Simulation summary

* Mg4Au3In in R-3m, (10-10) surface, 6.8 Å film: SG4 theoretical E_gap 0.00 eV
* Ca5Ir3O12 in P-62m, Se substituting for O (4-fold site), 1 in 24: rev-vdW-DF2 (remark: doubtful: it includes the strain energy of another functional's geometry) substitutional energy 3.01 eV
* PtSiS3 in C2/m: sX-LDA median photon energy of the optical transitions 6.749 eV
* WAlN2 in P3m1: HSE03 density of states within about 0.4 eV of the Fermi energy 0.195 states/eV per atom
* Pd2Co5(001) surface in C2/m, 15.1 Å thick: r2SCAN meta-GGA surface energy 1.79 J/m^2
* NiRu5(10-10) surface in R32, 6.6 Å thick: BEEF-vdW density of states within about 0.2 eV of the Fermi energy 1.434 states/eV per atom
* NiMg4O5 in C2/m: r²SCAN+rVV10 (remark: doubtful) me* 3.10 m_0
* AuTlBr4 in C2/m, sheet, 3 layers: DFT-LDA ionisation energy 6.54 eV
* ordered Mg0.5Zn0.5Te(110) surface in I-42d, 20.0 Å thick: r²SCAN+rVV10 surface energy 0.45 J/m^2
* perovskite TiYO3 in Pnma, germanium substitutional on oxygen (4-fold site), substitution level 1/24: r²SCAN+D3(BJ) total spin moment per cell 6 μB, largest local spin magnetic moment μ_spin 0.637 μB
* Pd4Zn2SnGe in P4/mmm, Cd substituting for Zn (8-fold site), 1 in 8: DFT-LDA (remark: doubtful: it includes the strain energy of another functional's geometry) substitutional energy 0.55 eV
* In2SnGeP4 in Fmm2, neutral germanium vacancy, 32-atom host supercell, chemical potentials taken from the elemental phases: MACE-MPA-0 (machine-learned potential) (remark: doubtful: it relaxed to a cell whose proportions differ from the given one's by over 8%) defect formation energy 0.52 eV